Compound, Symmetry, System, Method, Remark, Result
molybdenum silicide (MoSi2), I4/mmm, "antimony diffusion by exchange with a vacancy, substitutional on the Si site, paired with V_Si", PBEsol on r2SCAN geometries, not checked against measurements; activation energies built on it missed their lab check, migration barrier (within the (001) plane) 0.97 eV; upper bound on the migration barrier (in all three dimensions) 1.81 eV; top of the highest hop in which the guest moves (above the lowest guest-vacancy pair) 0.80 eV
non-crystalline Ga-Zn oxide of metal composition Ga:Zn = 1:2, -, "Zn atom (with a share of the trapped electrons; neighbours O at 1.86 and 1.99 Å; nearest metal Ga at 2.37 Å; 1.39 Å from the defect) at an O vacancy (charge 0; the missing O was bonded to 1 Ga and 3 Zn; nearest metals Zn at 1.4 Å, Ga at 1.7 Å, Zn at 2.5 Å, Zn at 2.7 Å and Zn at 2.8 Å)", HSE06 ΔSCF on r2SCAN geometries, not checked against measurements; a learned potential made the glass, core-level Zn 2p binding-energy shift (relative to its element's mean in the defect-free film) 0.10 eV
"aqueous conversion of [Ni(NH3)(H2O)5]³⁺ (octahedral, doublet) to [Ni(NH3)(H2O)5]³⁺ (octahedral, quartet)", -, -, LC-ωPBE-D3(BJ)/SMD//B3LYP-D4 with no outer waters, not checked against measurements, standard Gibbs energy change at 25 °C 73.8 kJ/mol
Ge, Fd-3m, "ordered alloy with Se on 1 of 16 Ge sites, neutral Ge15Se cell of symmetry F-43m, in shear on (111) along [11-2], other stresses relaxed", r²SCAN, -, strain normal to the plane (at 21% shear strain) 1.2 %; strain normal to the plane (at 24.5% shear strain) 1.0 %; strain normal to the plane (at 28% shear strain) 0.8 %; strain normal to the plane (at 31.5% shear strain) 0.5 %; strain normal to the plane (at 35% shear strain) 0.2 %; strain normal to the plane (at 35.9% shear strain) 0.1 %
a (110) superlattice of perovskite SrTiO3 and SrHfO3, -, "1 and 3 cation planes in turn, stress-free, space group P21, pseudocubic axes a ≤ b, single domain at 0 K and fixed strain", r2SCAN+rVV10 with PBEsol's Born charges and ε∞, "not checked against measurements; the cell is polar, so this may be a frozen ferroelectric's response; omits the quantum motion that keeps real SrTiO3 non-polar", permittivity between fields of ±1 MV/cm (normal to the layers) 37.2; polarization induced by 1 MV/cm (normal to the layers) 3.21 μC/cm²; energy density stored at 1 MV/cm (normal to the layers) 1.60 J/cm³
InAlP2, P-4m2, Sn on Al's site, HSE06, a lower state may be missing; a charge may not be stable; this method missed its lab check, transition level above valence band (+1/0) 2.08 eV; transition level below conduction band (+1/0) 0.19 eV; transition level above valence band (0/-1) 2.20 eV; transition level below conduction band (0/-1) 0.06 eV
atomic H adsorbed on Ir(211) precovered with 8.2 CH3 per nm², -, 1.09 nm² cell, rev-vdW-DF2, this method missed its lab check on clean surfaces, formation energy (against H2(g)) -0.42 eV; change in adsorption energy from the clean surface (positive if weaker) 0.35 eV
clean Ta(110) single-crystal surface, -, "ordered monolayer of the amine C8H19N (R-NH2 → RNH2*, R = octyl), 4.35 molecules/nm², 1 per cell", optB88-vdW on rev-vdW-DF2 geometries, not checked against measurements, "reaction energy per molecule (from the uncoated surface and the gas, negative if favourable) -1.82 eV"
bare GaN(10-10), -, "O atom (bonded to O, and to N of the surface) of intact adsorbed O2, coverage 1.01 per nm²", r2SCAN on r2SCAN+rVV10 geometries, "less sure, as electrons probably drifted into a level that the hole pulls down", "Bader charge of O (with the core hole, counting its charge) -0.13 e; adsorbate's gain of Bader electrons with the core hole (which overstates the charge transfer) 0.57"
the reaction Ni(tmeda)Cl2* → NiCl2* + tmeda* on Ni/Si-terminated NiSi(111) precovered with 7.8 Ni per nm², -, "1.54 nm² cell, tmeda: tetramethylethylenediamine", RPBE//rev-vdW-DF2, "the path may rise further; only an estimate, as no saddle converged; may be bound too weakly, as this method favours another spin", energy of the transition state relative to the gas-phase reactant -0.52 eV
iron cluster (n = 5) on a monolayer MoSe2 support, -, lowest-energy structure lying parallel to the surface, r2SCAN+rVV10, the flat form isn't level, shortest Fe-Fe distance within the cluster 2.33 Å; shortest distance to a surface Se atom 2.37 Å; net Bader charge on the cluster 1.22 e; net Hirshfeld spin moment on the cluster 16.0 μB; adhesion energy against the free cluster frozen in this shape (positive if bound) 3.54 eV
"Ce-substituted Zn0.67Mg0.33O in the zinc blende structure, 2.08% of cation sites, charge-balanced by empty cation sites (2.08% of cation sites)", -, "fully relaxed, single Zn30Mg16CeO48 SQS", HSE06 on r2SCAN+rVV10 geometries, not checked against measurements, energy relative to the wurtzite phase 35.2 meV per formula unit
tantalum nitride (TaN), P-62m, "gallium substitutional on tantalum (Ga_Ta), lowest-energy inequivalent site, rich limits bounded by the elemental phases or spontaneous vacancy formation, competing compounds not considered", optB86b-vdW on r2SCAN geometries, not checked against measurements; may not be converged with the cell's size, "solution energy (Ta-rich, Ga from bulk Ga) 3.14 eV; solution energy (N-rich, Ga from bulk Ga) 0.46 eV"
"breaking of the Hf-O bond in a cluster model of HfO2, Hf(OH)F2-OHf(OH)3, by HF with H3O⁺ participation in the aqueous phase", -, "3 more waters included explicitly, 1 mol dm⁻³ etchant with its components already associated, metal first takes up the new ligand", PBE0-D3(BJ)/SMD//B3LYP-D4, "this method missed its lab check; the metal has fewer neighbors than in many solids, so may react far more easily than its film; the metal may hold too few waters; ωB97M-V's barriers on metals are below measured ones; forms with a further bridge, which can be much lower, were left out", "Gibbs energy barrier at 25 °C (largest rise from the reactants or any minimum reached first) 63.2 kJ/mol; log10 of the Eyring rate per bond in s⁻¹ (25 °C, 1 mol/L of preassociated etchant) 1.7"
amorphous In-Ga-Zn oxide (In:Ga:Zn = 1:2:1), -, "O atom (bonded to 2 Ga and 1 Zn at 1.82 to 1.93 Å) (the lower in coupling of 2 such), defect-free, quenched sample 7", r2SCAN with semicore states, such values missed their lab check; a learned potential made the glass, quadrupole coupling C_Q of ¹⁷O 4.81 MHz
half-reaction [GeCl3(OH)2]⁻(aq) + 2 H⁺(aq) + 2 e⁻ → [GeCl3]⁻(aq) + 2 H2O, -, -, r2SCAN-D4/SMD//B3LYP-D4 with no outer waters, the same calculation in ωB97M-V/SMD missed its lab check; the method's mean absolute error on like measurements is 0.26 V, standard reduction potential vs SHE 0.03 V
the reaction Hf(NH2)CpCl* → HfCpCl* + NH2* on Hf/N-terminated HfN(100), -, -, harmonic transition-state theory on r2SCAN+rVV10//rev-vdW-DF2, the same calculation in rev-vdW-DF2 missed its lab check on barriers, "log10 of the forward rate constant in s⁻¹ (200 °C) 2.2; log10 of the forward rate constant in s⁻¹ (300 °C) 4.1; log10 of the forward rate constant in s⁻¹ (400 °C) 5.3; log10 of the backward rate constant in s⁻¹ (300 °C, per site at unit coverages) 8.9"
amorphous form of Ga2O3, -, "H atom (neighbours Ga at 1.54 Å (which has 3 O); nearest O at 2.86 and 2.87 Å) at an O vacancy holding one H (charge 0; as H on metal; the missing O was bonded to 3 Ga; nearest metals Ga at 1.6 Å, Ga at 1.8 Å, Ga at 2.3 Å, Ga at 3.3 Å and Ga at 3.7 Å)", HSE06 on r2SCAN geometries, a learned potential made the glass; this form is never the stable one in HSE06, net s spin on the atom (in its PAW sphere) 0.023 electrons
"initially bare Mo(100), then modified (added S: 1.3 per nm²)", -, "recoil ejection of Mo from the surface, kick along the outward normal to the Mo atom, which has 9 Mo-Mo and 1 Mo-S bonds to the surface and lies 1.42 Å below the highest atom, 0.79 nm² cell at 0 K", r2SCAN molecular dynamics, "this method missed its lab check on differences between elements' cohesive energies; may be off, as the trajectory didn't conserve energy well; r2SCAN probably overstates the slab's magnetism; it probably has to squeeze past another atom; from the kinematics of one elastic head-on hit from behind, so not a sputtering threshold", minimum He ion energy to give the threshold recoil 47.4 eV; minimum Ne ion energy to give the threshold recoil 12.7 eV; minimum Ar ion energy to give the threshold recoil 8.78 eV; minimum Kr ion energy to give the threshold recoil 7.32 eV; minimum Xe ion energy to give the threshold recoil 7.47 eV; minimum electron energy to give the threshold recoil 255 keV
antipolar Pbca phase of Hf0.5Zr0.5O2 with Ba substituted on 3.12% of the cation sites and 1.56% of the O sites vacant for charge compensation, -, "in-plane lattice fixed to the polar phase's (111) plane at +3% biaxial strain, most stable orientation of this phase, one Zr16Hf15BaO63 special quasirandom structure", r2SCAN+rVV10, -, effective coordination number of Ba 7.7; mean bond length of Ba 2.649 Å; effective coordination number of Hf 6.6; mean bond length of Hf 2.144 Å; effective coordination number of Zr 6.5; mean bond length of Zr 2.162 Å
interstitial H near the interface of Al2O3 on cation-terminated In0.5Ga0.5As(001), -, "0.4 Å into the amorphous Al2O3 from interface 1, the upper cation-terminated (001) face of In0.5Ga0.5As against Al2O3, bonded to 1 O at charge +1, bonded to 1 In at charge -1, Fermi level at the VBM of In0.5Ga0.5As, against H2 molecules", HSE06, one site in one model; not checked against measurements, formation energy (charge +1) -0.72 eV
clean Pt(111) single-crystal surface, -, "ordered monolayer of the carboxylic acid C13H10O2 (R-COOH → RCOO* + ½ H2, R = biphenyl-4-yl), 4.28 molecules/nm², 2 per cell", optB88-vdW on rev-vdW-DF2 geometries, not checked against measurements, "reaction energy per molecule (from the uncoated surface and the gas, negative if favourable) -1.19 eV"
amorphous 5:1:6 indium-gallium-zinc oxide, -, "O atom (neighbours In at 2.11 Å (which has 5 O), In at 2.17 Å (5 O), In at 2.20 Å (5 O)), pristine, quenched model 6, 1 eV broadening, energies calibrated against the measured ZnO peak", LAK with a full core hole on r2SCAN geometries, not checked against measurements; a learned potential made the glass, peak cross-section of the O K-edge absorption (1st of 3 peaks) 1.02 Mb; peak cross-section of the O K-edge absorption (2nd of 3 peaks) 0.75 Mb; peak cross-section of the O K-edge absorption (3rd of 3 peaks) 0.44 Mb
4H-SiC, -, "carbon-magnesium pair (C_i–Mg_Si), 4H polytype, charge +1, spin 1/2, on the quasi-cubic site of Si, about Cs symmetry, nucleus: C with 4 Si at 1.87 to 1.90 Å, 4.27 Å from the atom with the most spin, mean of 2 alike", DD-PBE0 on HSE06 geometries, -, isotropic ¹³C hyperfine coupling a 11.2 MHz; axial ¹³C hyperfine coupling b (A∥ = a + 2b) 1.76 MHz; net spin on the atom (in its Voronoi cell) 0.016 electrons